First-principles data

With PBEsol, we obtain for CuAu-ordered GaAlN2 (P-4m2) a lowest zone-centre optic mode frequency (negative when imaginary) of 251.6 cm-1. Calculations on monoclinic molybdenum diphosphide (C2/m) ((001) in-plane biaxial strain of +3%) with r2SCAN yield a density of electronic states g(E) within roughly 0.2 eV on either side of the Fermi level of 0.305 states/eV per atom.